Simulation summary

Compound  Space group  Case  Theory  Remark  Formation enthalpy [eV]
hexagonal SrAu₅ intermetallic  #191  V_Au⁰ (8-fold site), 36-atom supercell, Au-rich conditions  DFT-r2SCAN  doubtful: it includes the strain energy of another functional's geometry  0.6
AuBe5-type LuCu₅  -  Cu_Lu⁰, 24-atom supercell, Lu-rich conditions  PET-OMat-S (machine-learned potential)  -  2.4
monoclinic Ga₂Al₂GeO₈  #12  V_O⁰ (next to 2 Al and 1 Ge), 26-atom host supercell, chemical potentials taken from the elemental phases  MACE-MPA-0 (machine-learned potential)  -  5.4
trigonal In₃P₂Sb  #156  V_In⁰ (next to 3 P and 1 Sb), biaxial ε∥ = +2% in (0001) ({111} in cubic indices), 24 atoms/cell, μi from the pure elements  DFT-PBEsol  doubtful  2.4
triclinic ordered Cd₀.₅Zn₀.₅S₀.₁₂₅Te₀.₈₇₅  #1  V_Zn⁰ (site 2 of 4), 32-atom host supercell, chemical potentials taken from the elemental phases  DFT-r2SCAN  doubtful: it includes the strain energy of another functional's geometry  2.5
WMo3S6Se2  Cm  neutral S vacancy (site 5 of 6), 24-atom cell, from the pure elements  DFT-r2SCAN  doubtful: it includes the strain energy of another functional's geometry  3.0
tetragonal barium germanide (Ba₅Ge₃)  #130  V_Ge⁰ (next to 1 Ge), 32-atom supercell, Ba-rich conditions  PET-OMAD-S (machine-learned potential)  -  0.2
orthorhombic tantalum tungsten nitride (TaWN₂)  #25  Ta_W⁰, 32-atom host supercell, chemical potentials taken from the elemental phases  DFT-PBE  doubtful: it includes the strain energy of another functional's geometry  -2.1